Computed values

a free-standing (001) film of 5 cation layers cut from antipolar orthorhombic (Pbca) HfO2, indexed on a 10.0 × 5.2 × 5.0 Å cell, bare; r2SCAN+rVV10 (remark: not checked against measurements; it may have no barrier to the lower form; only metastable); surface energy (mean of both faces): 2.21 J/m²; energy above the bulk monoclinic (P21/c) polymorph: 742.4 meV per cation; energy relative to the most stable structure found for this film: 59 meV per cation; size of the vacuum-level shift from one face to the other: 0.00 eV
a free-standing (100) film of 6 cation layers cut from polar orthorhombic (Pca21) Hf0.5Zr0.5O2, polar axis c, Hf and Zr in alternate planes, with 2 NH3 taken up on each face per 26 Å² cell; LDA on r2SCAN+rVV10 geometries (remark: not checked against measurements); surface energy (mean of both faces, relative to the crystal and free NH3 at 0 K): 0.23 J/m²; ΔE vs. bulk m-phase (P21/c) and free NH3 at 0 K: 104.0 meV per cation
self-standing TiO2(010) film of 6 cationic layers derived from the bulk brookite structure, indexed in a 9.2 × 5.4 × 5.1 Å basis, double-sided H2O adsorption, 2 per side per 47 Å² cell; LDA on r2SCAN+rVV10 geometries (remark: the same calculation in r2SCAN+rVV10 missed its lab check); surface energy (mean of both faces, relative to the crystal and free H2O at 0 K): 0.10 J/m²; adsorption energy per H2O relative to the bare film (negative if favorable): -1.607 eV